First-principles data

transition-state theory on HSE06-D3(BJ)//r2SCAN+rVV10 gives the reaction [C2H3O2]* + Ru(EtCp)(dmpd) → dmpd* + [C2H3O2]Ru(EtCp) (Ru(EtCp)(dmpd) = (2,4-dimethylpentadienyl)(ethylcyclopentadienyl)ruthenium) at a full inhibitor layer of acetic acid (bound by AcOH + NH2* → C2H3O2* + NH3; 4.3 per nm²) on amorphous Si3N4 film surface with NH2 and NH site densities of 4.3 and 4.3 nm⁻², respectively (1.16 nm² slab cell, gas phase at 10 Pa) (remark: not checked against measurements; from a constrained structure, not a true saddle; its edge-sharing tetrahedra may be unusually reactive; one patch of a glass that a learned potential made; the final products' energy is unknown; the slab has a lower form; with estimated vibrations) a log10 of the net rate per site in s⁻¹, ignoring competing reactions (150 °C) of -59.3, a log10 of the net rate per site in s⁻¹, ignoring competing reactions (250 °C) of -48.1 and a log10 of the net rate per site in s⁻¹, ignoring competing reactions (350 °C) of -40.5.
transition-state theory on optB88-vdW//r2SCAN+rVV10 predicts that the reaction [C4H10O2Si]H* + MoO2Cl2 → [C4H10O2Si]MoO2Cl* + HCl at a full inhibitor layer of butyltrihydroxysilane (bound by Si(nBu)(OH)3 + H* → SiC4H11O2* + H2O; 2.8 per nm²), less one molecule per cell, on amorphous SiO2 with 4.1 OH per nm² (1.45 nm² cell, gas at 10 Pa) (remark: not checked against measurements; an unconfirmed saddle; one patch of a glass that a learned potential made; the separated products may be too high; the slab has a lower form; with estimated vibrations) has a log10 of the net rate per site in s⁻¹, ignoring competing reactions (250 °C) of 2.5, a log10 of the net rate per site in s⁻¹, ignoring competing reactions (400 °C) of 1.7 and a log10 of the net rate per site in s⁻¹, ignoring competing reactions (550 °C) of 1.2.
transition-state theory on optB88-vdW//r2SCAN+rVV10 gives the reaction HfCp(OMe)3 → Hf(C5H5)(OMe)2* + OMe* (HfCp(OMe)3 = (cyclopentadienyl)trimethoxohafnium) at a full inhibitor layer of bis(dimethylamino)dimethylsilane (bound by SiMe2(NMe2)2 → SiC4H12N* + C2H6N*; 1.3 per nm²) on bare W(110) (1.48 nm² cell, gas at 10 Pa) (remark: not checked against measurements; a spectator ligand has slipped on or left its metal; an unconfirmed saddle; the inhibitors move aside, over an unknown barrier; the product can fall back, so it assumes a further step that takes 1 s; with estimated vibrations) a log10 of the net rate per site in s⁻¹, ignoring competing reactions (150 °C) of -33.2, a log10 of the net rate per site in s⁻¹, ignoring competing reactions (250 °C) of -30.5 and a log10 of the net rate per site in s⁻¹, ignoring competing reactions (350 °C) of -28.7.
transition-state theory on optB88-vdW//r2SCAN+rVV10 gives the reaction Ru(tmm)(CO)3 → C7H5O3Ru* + H* (by C-H scission; Ru(tmm)(CO)3 = tricarbonyl(trimethylenemethane)ruthenium) at a full inhibitor layer of butylphosphonic acid (bound by BuPO3H2 → PC4H10O3* + ½ H2; 5.7 per nm²) on clean (0001) surface of ruthenium (1.57 nm² slab cell, gas phase at 10 Pa) (remark: not checked against measurements; a surface atom is drawn up, over an unknown barrier; from a constrained structure, not a true saddle; its electronic state is in doubt; the final products' energy is unknown; the reference layer relaxed to a lower form; with estimated vibrations) a log10 of the net rate per site in s⁻¹, ignoring competing reactions (150 °C) of -89.8, a log10 of the net rate per site in s⁻¹, ignoring competing reactions (250 °C) of -72.9 and a log10 of the net rate per site in s⁻¹, ignoring competing reactions (350 °C) of -61.4.
transition-state theory on r2SCAN+rVV10 predicts that the reaction O-[C4H12NSi]* + MoO2Br2 → O-MoOBr2(O[C4H12NSi])* at a full inhibitor layer of bis(dimethylamino)dimethylsilane (bound by SiMe2(NMe2)2 + H* → SiC4H12N* + C2H7N; 1.8 per nm²), less one molecule per cell, on amorphous Al2O3 with 7.2 OH per nm² (1.11 nm² cell, gas at 10 Pa) (remark: not checked against measurements; an unconfirmed saddle; one patch of a glass that a learned potential made; other bonds change too; the product can fall back, so it assumes a further step that takes 1 s; the slab has a lower form; with estimated vibrations) has a log10 of the net rate per site in s⁻¹, ignoring competing reactions (250 °C) of -4.7, a log10 of the net rate per site in s⁻¹, ignoring competing reactions (400 °C) of -6.4 and a log10 of the net rate per site in s⁻¹, ignoring competing reactions (550 °C) of -7.8.
transition-state theory on optB88-vdW//r2SCAN+rVV10 predicts that the reaction [C6H6N]* + HfCl4 → Cl* + [C6H6N]HfCl3 at a full inhibitor layer of aniline (bound by aniline + OH* → C6H6N* + H2O; 4.2 per nm²), less one molecule per cell, on a-HfO2 slab with 6.7 surface OH per nm² (1.19 nm² slab cell, gas phase at 10 Pa) (remark: not checked against measurements; from a constrained structure, not a true saddle; one patch of a glass that a learned potential made; the products lie above the transition state; with estimated vibrations) has a log10 of the net rate per site in s⁻¹, ignoring competing reactions (150 °C) of 0.1, a log10 of the net rate per site in s⁻¹, ignoring competing reactions (250 °C) of -0.3 and a log10 of the net rate per site in s⁻¹, ignoring competing reactions (350 °C) of -0.5.